Simulation summary

We ran scalar-relativistic LDA on an isolated pair of neutral Ti and Xe atoms (lowest electronic state found, relative to the separate atoms) (remark: not checked against measurements) and found that its interaction potential at an internuclear distance of 0.25 Å is 11850.5 eV, its interaction potential at an internuclear distance of 0.3 Å is 7622.4 eV, its interaction potential at an internuclear distance of 0.35 Å is 5149.1 eV, its interaction potential at an internuclear distance of 0.4 Å is 3625.1 eV, its interaction potential at an internuclear distance of 0.45 Å is 2640.2 eV and its interaction potential at an internuclear distance of 0.5 Å is 1949.2 eV.
When the dissociation step *SiF3CH3 → *CH3 + *SiF3 on the (110) facet of Mo is calculated with optB88-vdW//rev-vdW-DF2 (remark: not checked against measurements), the reaction energy for separately adsorbed reactants and products is -0.95 eV.
We ran optB88-vdW//rev-vdW-DF2 on cleavage of SiH3SiHSiH3* into SiH3SiH* and SiH3* on MnP-type RhSi(011) terminated by Si (axis convention b < a < c) (remark: not checked against measurements; an adsorbate has partly split) and found that its reaction energy for separately adsorbed reactants and products is -0.63 eV.
We ran B3LYP-D4/C-PCM on the second intermediate in the aqueous cleavage of the Si-O bond of Si(OH)3-OSiH3 (a cluster model of SiO2) by water (helped by H2SO4) (3 further explicit waters, etchant at 1 mol/L, its parts already together, associative path; at this point: adduct) and found that its interatomic distance r(Si-O) for the bond to the departing group is 2.010 Å.
When CH2CHCH2-precovered Rh(111) (2.0 CH2CHCH2 per nm²) with adsorbed NH2NH (1.01 nm² of surface per periodic cell) is calculated with r2SCAN+rVV10//rev-vdW-DF2 (remark: the same calculation in rev-vdW-DF2 missed its lab check on clean surfaces; the slab's lower magnetic state isn't used), the ΔEf [NH3(g)/H2(g) reference] is 0.73 eV and the E_ads − E_ads(clean surface), positive if weaker is 0.31 eV.
We ran r2SCAN+rVV10 on rescaled rev-vdW-DF2 geometries on W in place of one Ru atom in the top plane of the Ru(0001) surface (remark: the same calculation in rev-vdW-DF2 missed its lab check on pure metals) and found that its W-for-Ru substitution energy vs. solid tungsten and ruthenium is -0.13 eV and its energy of the impurity at this site relative to the same kind of site 4.2 Å deep (negative means more stable here) is 0.02 eV.
We ran optB88-vdW//rev-vdW-DF2 on a TiHI3 adsorbate on γ-phase TiAl(110) with Al termination (remark: the same calculation in rev-vdW-DF2 missed its lab check) and found that its formation energy w.r.t. Ti(s) + HI(g) + H2(g) is -6.16 eV.
We ran B3LYP-D4/C-PCM with no outer waters on aqueous-phase [Sn(OH)4(H2O)2] (distorted coordination octahedron, total spin 0) and found that its minimum tin–oxygen bond length to an OH ligand is 2.021 Å, its longest Sn–OH bond length is 2.033 Å, its length of the shortest Sn–OH₂ bond is 2.294 Å and its length of the longest tin–water bond is 2.310 Å.